LC-ωPBE gives a-Al$_{2}$O$_{3}$/a-SiO$_{2}$ interface with a nearby oxygen vacancy (6.1 Å into the amorphous SiO2 from interface 1, total charge 0, reaction: among the atoms of Si-Si + a free H atom, a step that forms Si-H) (remark: one path at one site in one model; a more direct path may be much lower; not checked against measurements) a forward barrier of 0.08 eV and a reverse barrier of 3.59 eV.